First-principles data

According to r2SCAN+D3(BJ), an isolated sheet of rhombohedral Sn3S4Se2 (R3) (2 layers) has a cleaving energy of 0.30 J m⁻².
At the rVV10 level, Cd(Al) (next to 1 Al and 3 Te) in monoclinic GaAl2Te3 (C2/m) (1 in 12) (remark: doubtful) shows a total magnetization of the cell of 0.377 μ_B and a largest single-site spin moment (m_max) of 0.060 μ_B.
According to r2SCAN meta-GGA, orthorhombic Ta4NbV3W4Mo4 (Amm2) has a V–neighbour distance averaged over the 8 closest atoms of 2.721 Å.
According to sX-LDA, a monoclinic KSnH(010) slab (P2_1/m) (13.7 Å film) (remark: doubtful: it includes the strain energy of another functional's geometry) has a surface energy of 0.48 J m⁻².
According to r2SCAN meta-GGA, Ti substituting for Cr in CrN (I4/mmm) (1 in 16) has a length of lattice vector a of 2.946 Å, a c of 4.135 Å, a ⟨d_NN⟩ (dopant site, 6-fold coordination) of 2.076 Å and a lattice volume change on a per-atom basis of 0.538 %.
At the r2SCAN meta-GGA level, a monoclinic CaScCuSe3(010) slab (P2_1/m) (7.7 Å film) shows a surface energy of 0.74 J m⁻².
At the MACE-MPA-0 (machine-learned potential) level, monoclinic AgMnBr3 (C2/m) shows a mean atomic volume of 29.6 Å³ per atom.
According to HSE06 hybrid DFT, tetragonal dimagnesium silicide (Mg2Si) (P4/nmm) (remark: doubtful) has a density of states N(E) averaged over approximately E_F ± 0.4 eV of 0.183 states/eV per atom.
According to DFT-LDA, neutral V(Al) (site 4 of 4) in monoclinic Ni3Al8 (C2/m) (33-atom cell, Al-rich) (remark: doubtful: it includes the strain energy of another functional's geometry) has a defect formation enthalpy ΔH_f of 0.30 eV.
At the HSE06 hybrid DFT level, neutral Sc(In) in monoclinic YSc3In2N6 (P2/m) (24-atom cell) shows a computed maximum bandgap in the neighbourhood of the Fermi energy of 1.821 eV and a computed ε(lowest unoccupied) − ε(highest occupied) of 1.821 eV.
At the PET-MAD-S 1.6 (machine-learned potential) level, monoclinic La4Pt3AuGe8 (Cm) shows a transverse sound velocity v_t of the polycrystalline aggregate of 1.867 km/s and an elastic Debye temperature θ_D of 224.3 K.
According to r2SCAN meta-GGA, cubic TiNiCuZn (F-43m) has a length of lattice vector a of 5.875 Å.
According to GGA-PBEsol, AgAu5Zn3Ga6 (P31m) (middle pair) has a density of states N(E) averaged over approximately E_F ± 0.4 eV of 0.357 states/eV per atom.
According to r2SCAN meta-GGA, neutral Vac(Nb) in tetragonal TiNbV (P4/nmm) (24-atom cell) has an average outward displacement of the defect's nearest neighbors of -0.056 Å and a largest atomic shift in the host crystal of 0.171 Å.
At the GGA-PBEsol level, tetragonal TiVZn4 (P4/mmm) shows a formation energy of -0.11 eV/atom.
At the r2SCAN meta-GGA level, Mg(In) (4-fold site) in trigonal In2CuAu3Sn3 (P3m1) (1 in 8) (remark: doubtful) shows a substitution energy E_sub of -0.74 eV.